Calculated properties

Q: What does PBEsol ΔSCF on r2SCAN+rVV10 geometries give for an O atom (in Cl3H2Hf2O3; bonded to 2 Hf) of the adsorbed product of the step Hf-O-H* + HfCl4 → Hf-O-HfCl3* + HCl (earlier: HfCl4 binds at O-H and loses Cl as HCl, then H2O replaces the grafted group's Cl with OH, releasing HCl (three times)) on α-cristobalite SiO2(101) with 4.9 single silanols per nm² (coverage 0.61 per nm²) (remark: its lab check passed, but had no case like this; the product may have lower forms)?
A: The O 1s binding energy (referenced to the vacuum level of the adsorbate-free surface, calibrated to one measured line) is 536.52 eV and the O 1s CLS relative to the substrate component is -1.43 eV.

Q: What does HSE06 ΔSCF on r2SCAN+rVV10 geometries give for a surface O atom (bonded to 3 Hf, and to Mg of the adsorbate; 1.2 Å below the adsorbate-free surface's top heavy atom) beside intact adsorbed MgCp2 on (-111)-oriented monoclinic HfO2 after surface hydroxylation (2.3 × 10¹⁴ terminal and 2.3 × 10¹⁴ bridging OH groups/cm²) (at a coverage of 0.76/nm²) (remark: its lab check passed, but had no case like this; partly dissociated, with a bond stretched by over 18%)?
A: The O 1s binding energy (referenced to the vacuum level of the adsorbate-free surface, calibrated to one measured line) is 534.94 eV and the O 1s CLS relative to the substrate component is -0.25 eV.